Simulation summary

formula; space group; case; theory; remark; result
protonolysis reaction ZrF4 + CH3CH(CH3)OH → Zr(CH3CH(CH3)O)F3 + HF in the gas phase; -; -; ωB97X-D3(BJ); -; "ΔS‡ (298 K, 1 bar, singlet path, vs. separated reactants) -169.7 J/(mol K); zero-point vibrational energy contribution to the enthalpy of activation from separated reactants along the singlet path -3.5 kJ/mol"
bimolecular gas-phase exchange TaH3(CH3O)2 + SiH4 → TaH4(CH3O) + SiH3OCH3; -; -; transition-state theory with Eckart tunneling on PW6B95-D3(BJ)//ωB97X-D3(BJ); "not checked against measurements; in ωB97M-V at 300 °C it's limited by the products' separation, so only an upper bound"; "log10 of the bimolecular rate constant in cm³/(molecule·s) at 100 °C (high-pressure limit) -26.0; log10 of the bimolecular rate constant in cm³/(molecule·s) at 200 °C (high-pressure limit) -22.0; log10 of the bimolecular rate constant in cm³/(molecule·s) at 300 °C (high-pressure limit) -19.5; log10 of the bimolecular rate constant in cm³/(molecule·s) at 400 °C (high-pressure limit) -18.1"
Cl_O defect in a-Ga-Zn-O (Ga/Zn = 2/1); -; E_F at the CBM, chemical potentials referenced to ½Cl2 and ½O2; DD-PBE0; "a learned potential made the glass; not checked against measurements; some of its traps are shallow in r2SCAN, and may ionise in a larger cell"; standard deviation of the defect formation energy across sites (q = -1) 0.50 eV
alpha-quartz GeO2; P3121; interstitial Ni; DD-RSH-CAM; "a lower state may be missing; this method missed its lab check on levels"; full width at half maximum of the emission band at 300 K for hole capture at charge +1 0.75 eV
gaseous MgH(NEt2)⁻; -; doublet, anion of: (diethylamido)hydridomagnesium; ωB97X-D3(BJ); the ion is at best metastable; "centre-to-ligand Mg–H distance 1.787 angstrom; interatomic distance d(Mg-N) 1.977 angstrom; H–Mg–N angle 118 deg"
nickel interstitial in amorphous HfAl2O5; -; in the 0 charge state, mean over the most stable site of each cell; DD-PBE0 on r2SCAN geometries; "not checked against measurements; a learned potential made the glass"; insertion energy relative to an isolated Ni atom -1.52 eV
amorphous SnO2; -; one H2 molecule, at one cell's bottleneck, in a ring of 4 Sn and 4 O atoms, centred 1.57 Å from the nearest atom of the undisturbed glass, closest contact H to O 1.82 Å; transition-state theory on r2SCAN+rVV10; "not checked against measurements; a learned potential made the glass; bonds of the glass change; for the intact gas, which may also react with the glass; uncertain by an order of magnitude or more; a real film may be far more permeable"; "log₁₀[P/(mol m⁻¹ s⁻¹ Pa⁻¹)] (that cell, dilute gas, 25 °C) -49.1; log₁₀[P/(mol m⁻¹ s⁻¹ Pa⁻¹)] (that cell, dilute gas, 200 °C) -36.0; log₁₀[P/(mol m⁻¹ s⁻¹ Pa⁻¹)] (that cell, dilute gas, 400 °C) -29.3"
wurtzite AlN; P63mc; Ge on Al's site next to Li on Al's site, charge +1, spin 1, about C1 symmetry, nucleus: Al with 4 N at 1.86 to 1.89 Å, 1.89 Å from the atom with the most spin; PBEsol on HSE06 geometries; "the ground state is unsure; the isotropic part lacks core polarization"; "²⁷Al isotropic hyperfine coupling constant -11.0 MHz; ²⁷Al dipolar hyperfine coupling b (A_∥ = a_iso + 2b) 0.34 MHz"
amorphous In-Zn-O with In:Zn = 2:1; -; "O atom (bonded to 3 In; 2.66 Å from the defect) at an O vacancy (charge +2; the missing O was bonded to 4 In and 1 Zn; nearest metals Zn at 2.3 Å, In at 2.4 Å, In at 2.4 Å, In at 2.5 Å and In at 2.8 Å)"; DFT (r2SCAN); "not checked against measurements; a learned potential made the glass; includes a lasting rearrangement of the glass; without the cell's charged background, about 0.2 eV higher per unit of positive charge; with the core hole its sign may differ"; "O 1s BE shift (initial state only) vs. mean O BE of the defect-free film 0.34 eV; initial-state chemical shift of the O 1s XPS binding energy from the same atom's defect-free value 0.17 eV"
aluminum fluoride (AlF3); -; F primary knock-on atom (PKA), α-AlF3 structure, struck atom bonded to 2 Al, 176-atom cell, T = 0 K, recoil along [0.86 0.14 -1 0.32] (four-index hexagonal axes), 29° off the nearest bond vector, passing 0.9 Å from the Al atom 1.6 Å ahead, one 29.7 eV recoil run; HSE06 on r2SCAN geometries; not checked against measurements; excess potential energy ΔE_pot over the pristine lattice at the trajectory's highest-energy snapshot 19.54 eV
reaction MoCp(CO)2(NO)* + O* → Mo(cyclo[CCHCHCHCH])(CO)2(NO)* + OH* on Mo(110) precovered with 4.6 O per nm²; -; simulation cell of 1.75 nm² in the surface plane; rev-vdW-DF2; the barrier may be too high, as the path starts above the reactants' lowest state; "transition-state C–H bond length for the bond being broken 1.42 angstrom; H–O distance in the transition state, forming bond 1.18 angstrom; magnitude of the imaginary frequency at the transition state in the rigid-slab approximation 1079 cm-1; net adsorbate charge at the transition state from Bader analysis -3.10 e; ZPVE correction to the forward barrier height -0.15 eV"
H-covered buckled-dimer Si0.5Ge0.5(100)-p(2×2) (9.8 H per nm², starting from the bare surface); -; reaction 1/2 H2(g) → H(surface), lateral cell area of 1.23 nm²; HSE06//r2SCAN+rVV10; "r2SCAN+rVV10 missed its lab check on metals; a rebuilt layer, which a real surface needn't reach; one random arrangement of the alloy"; "average reaction energy from zero to this coverage -0.58 eV; average reaction energy from 8.2 per nm² to this coverage -0.04 eV"
low-cristobalite SiO2(101) carrying 4.9 single (Q³) SiOH groups per 100 Å²; -; "reaction O-Si(NCO)3* + H2O → O-Si(NCO)2(OH)* + HNCO (co-reactant's ligand exchange; following O-H* + Si(NCO)4 → O-Si(NCO)3* + HNCO; the grafted Si is bonded to one O of the surface), periodic cell with a 1.63 nm² cross section"; r2SCAN+rVV10; not checked against measurements; "energy change on reactant adsorption (adsorbed minus separated) -0.76 eV; overall reaction energy ΔE (isolated reactants → isolated products) -0.29 eV; E(separated products) − E(separated reactants) at the best site found -0.42 eV; reaction energy from isolated reactants to adsorbed products (before desorption) -0.80 eV; ΔE_des (gaseous product) 0.51 eV"
bare C54-TiSi2(001); -; "W atom (in Cl4W; bonded to 4 Cl, and to 2 Si and 2 Ti of the surface) of reacted WCl5 (split into Cl4W (on Si and Ti) and Cl (on Ti)), coverage 0.64 per nm²"; PBEsol ΔSCF on r2SCAN+rVV10 geometries; "not checked against measurements; the thin slab distorts; the surface is metastable, as it has a lower form; other products may be lower; about the mean of a spin-split line; less sure for a transition metal in a compound"; work-function-corrected W 4f7/2 binding energy shift vs. W with 6 bonded F neighbours in WF6 vapour (Φ of the adsorbate-free surface added) -9.72 eV
4H-CSi; P6_3mc; B-S pair (BC–SC), 4H polytype, charge 0, spin 1/2, on the hexagonal site of C and the quasi-cubic site of C, about C1 symmetry, nucleus: Si with 3 C at 1.84 Å and 1 S at 2.28 Å, with the most spin; DD-PBE0 on HSE06 geometries; "probably depends on the cell's size; the isotropic part lacks core polarization"; "²⁹Si isotropic hyperfine coupling constant -40.3 MHz; b(²⁹Si) (A∥ = a + 2b) -25.8 MHz"
amorphous In-Ga-Zn oxide (In:Ga:Zn = 10:1:1); -; "Zn atom (bonded to 4 O and 1 H; to 5 O without the defect; 1.87 Å from the defect) at an O vacancy with one H 3.6 Å away (charge -1; as H on metal; the missing O was bonded to 3 In and 1 Zn; the metals nearest to the vacant site are In at 1.7 Å, In at 2.0 Å, In at 2.3 Å, In at 3.5 Å and In at 3.9 Å)"; DFT (r2SCAN); "such values missed their lab check; a learned potential made the glass; it may ionize in a larger cell; metals trap two of the electrons, and in HSE06 such forms are almost never as stable as charge +1"; "⁶⁷Zn quadrupolar coupling constant C_Q 12.3 MHz; asymmetry parameter of the nuclear quadrupole interaction 0.69"
missing Al atom near the interface of an Al2O3 film on Al0.25Ga0.75N(0001); -; 4.1-Å depth in Al0.25Ga0.75N relative to interface 2, (000-1) (N-polar) Al0.25Ga0.75N face adjoining Al2O3, bonded to 4 N atoms; hybrid DFT (HSE06); "one site in one model; a metastable level; the defect moves or rebonds away from this site; this method missed its lab check; includes rebonding"; "defect transition level above the valence band of Al0.25Ga0.75N for charge +3 → +2, without lattice relaxation after the transition 2.19 eV; lattice relaxation energy following the vertical +3 → +2 transition 1.10 eV; defect transition level above the valence band of Al0.25Ga0.75N for charge +2 → +3, without lattice relaxation after the transition 0.01 eV; lattice relaxation energy following the vertical +2 → +3 transition 1.08 eV; configuration coordinate displacement ΔQ for the +3/+2 transition 3.9 amu^½ Å"
reaction Ti(N(CH3)2)2Cl2* → Ti(CH3NCH2)(N(CH3)2)Cl2* + H* on Al-terminated γ-TiAl(110) precovered with 6.6 H per nm²; -; simulation cell of 1.37 nm² in the surface plane; r2SCAN+rVV10//rev-vdW-DF2; "the same calculation in rev-vdW-DF2 missed its lab check on clean surfaces' barriers; the energy of spin polarization is rev-vdW-DF2's; the layer rearranges into a lower form than its reference; the layer has a lower arrangement that the search missed; counts from the reactant's rearranged layer; the top may be too high, as its layer is in a higher form than the reactant's; the slab's lower magnetic state isn't used"; transition-state energy relative to the adsorbed reactant 1.88 eV
diffusion of the pair of substitutional S and a vacancy on Al sites in bulk Al3Sc; -; -; RPBE+D4; the same calculation in r2SCAN missed its lab check; barrier to migration 1.38 eV
amorphous 1:3:6 indium-gallium-zinc oxide; -; "Zn atom (bonded to 4 O; to 5 O without the defect; 3.82 Å from the defect) at interstitial H (charge -1; as H on metal; nearest metals Zn at 1.7 Å, Zn at 1.7 Å, Ga at 2.9 Å, Zn at 3.1 Å and Ga at 3.4 Å)"; DFT (r2SCAN); "not checked against measurements; a learned potential made the glass; usually not the lowest form at this charge; without the cell's charged background, about 0.2 eV higher per unit of positive charge; with the core hole its sign may differ"; "Zn 1s BE shift (initial state only) vs. mean Zn BE of the defect-free film 0.07 eV; initial-state chemical shift of the Zn 1s XPS binding energy from the same atom's defect-free value 0.16 eV"
Pt(111)/wz-Al0.67Sc0.33N(0001)/Pt(111) heterostructure under short-circuit conditions; -; 8-cation-plane film, zigzag-chain ordered alloy, fcc Pt electrodes strained in-plane to match the film, sharp interfaces, single domain, Al monolayer in place of the interfacial Pt plane of the top electrode, P directed toward the top interface; RPBE on r2SCAN+rVV10 geometries; "the same calculation in HSE06 missed its lab check; an electrode reconstructed"; "electron barrier Φ_e at the interface with negative bound polarization charge 1.56 eV; electron barrier Φ_e at the interface with positive bound polarization charge 1.22 eV; hole barrier height for polarization directed away from the interface 1.30 eV; hole Schottky barrier height with polarization pointing toward the interface 1.64 eV"
HCHO* → HCO* + H* on Ru(0001) precovered with 1.3 dmbd nm⁻²; -; 1.59 nm² cell, dmbd: 2,3-dimethylbutadiene; rev-vdW-DF2; "not checked against measurements; an adsorbed state may be short-lived"; reaction energy relative to isolated adsorbed species, without coadsorbate interactions -0.30 eV
β-Ga2O3; C2/m; S on O's site next to Zn on Ga's site, charge 0, spin 1/2, on the Ga site with 4 O at a mean 1.84 Å and the O site with 3 Ga at a mean 1.91 Å, about Cs symmetry, nucleus: O with 4 Ga at 1.88 to 2.10 Å, 2.96 Å from the atom with the most spin, mean of 2 alike; PBEsol on HSE06 geometries; this charge is never the stable one; "¹⁷O isotropic hyperfine coupling constant -2.87 MHz; uniaxial hyperfine constant b of the oxygen-17 nucleus (A∥ = a + 2b) -4.15 MHz; ¹⁷O quadrupole coupling constant -2.56 MHz; Voronoi spin population of the atom 0.025 electrons"
Ru(dmbd)(CO)3 adsorbed on Al/Ru-terminated RuAl(110); -; dmbd: 2,3-dimethylbutadiene; r2SCAN+rVV10//rev-vdW-DF2; "the same calculation in rev-vdW-DF2 missed its lab check; some starts fell apart, so it may be short-lived; the slab's lower magnetic state isn't used"; "adsorption energy ΔE_ads (exothermic negative) -3.58 eV; E_form using solid Ru and CH4, H2O and H2 gases as references 9.06 eV"